DFT results

rocksalt lithium chloride (110) surface (Fm-3m, #225), 8.9 Å thick film
functional: PBE
ionization potential (IP): 6.63 eV

Bi3 Sb3 Se4 Te5 (Cm, #8), ultrathin sheet, 1-layer slab
functional: rVV10
remark: doubtful
ionization potential (IP): 5.23 eV

S1 Se3 W2 (Cm, #8), ultrathin sheet, 1-layer slab
functional: PBE+D3(BJ)
remark: doubtful
ionization potential (IP): 5.04 eV

ilmenite-type lithium niobate (11-20) surface, 5.2 Å thick film
functional: PBE
ionization potential (IP): 7.10 eV